The recoil ejection of SiF from the surface of originally bare, Si–O–Si-bridged α-quartz SiO2(0001) to which HF has been added at 0.7 per nm² (1.44 nm² cell, 0 K, one simulation of a 23.94 eV kick along the outward normal to the whole SiF unit, which is anchored by 3 Si-O bonds and whose Si sits 1.52 Å below the top atom) was studied in r2SCAN molecular dynamics, where its kinetic energy of the SiF along the normal (at 5.48 fs) equals 20.70 eV, its kinetic energy of the SiF along the normal (at 11.2 fs) equals 14.73 eV, its kinetic energy of the SiF along the normal (at 18.69 fs) equals 9.44 eV, its kinetic energy of the SiF along the normal (at 27.58 fs) equals 7.05 eV, its kinetic energy of the SiF along the normal (at 36.5 fs) equals 5.99 eV and its kinetic energy of the SiF along the normal (at 48.49 fs) equals 4.87 eV.